First-principles data

| compound | functional | remark | energy of the substitutional Ga above the most stable state of Ga there [eV] | energy of the pair of substitutional Ga and a vacancy on Au sites above the most stable state of Ga there [eV] | energy of the Ga interstitial or interstitialcy above the most stable state of Ga there [eV] |
|---|---|---|---|---|---|
| grain boundary diffusion of Ga along the Σ5 (310)[001] symmetric tilt grain boundary in fcc Au | PBEsol | the same calculation in r2SCAN missed its lab check | 0.00 | 0.31 | 0.36 |